vacuum-separated ZrO$_{2}$ (-111) slab containing 3 cation layers and constructed from the monoclinic structure (space group P21/c), with 4 H2O taken up on each face per 44 Å² cell | PBEsol on r2SCAN+rVV10 geometries (remark: not checked against measurements; some molecules are loosely bound and turn easily; sensitive to the arrangement of H) | magnitude of the difference between its faces' vacuum levels 0.04 eV